Within DFT (r2SCAN), trigonal La<sub>3</sub>Al<sub>2</sub>RhO<sub>9</sub> [P-3m1] (remark: has imaginary modes) is found to have a most imaginary phonon frequency of -185 cm-1 and a highest phonon frequency of 814 cm-1.
Within DFT (r2SCAN), orthorhombic AgNbO<sub>3</sub> (silver niobate) [Cmcm] (remark: has imaginary modes) is found to have a most imaginary phonon frequency of -195 cm-1 and a highest phonon frequency of 889 cm-1.
Within DFT (r2SCAN), cubic Ba<sub>2</sub>DyBiO<sub>6</sub> [Fm-3m] (remark: has imaginary modes) is found to have a most imaginary phonon frequency of -103 cm-1 and a highest phonon frequency of 723 cm-1.
orthorhombic C<sub>11</sub>H<sub>6</sub>Li<sub>2</sub>N<sub>6</sub>O [Ima2] was studied in r²SCAN+rVV10 (remark: has imaginary modes), where its most imaginary phonon frequency equals -96 cm-1 and its highest phonon frequency equals 3172 cm-1.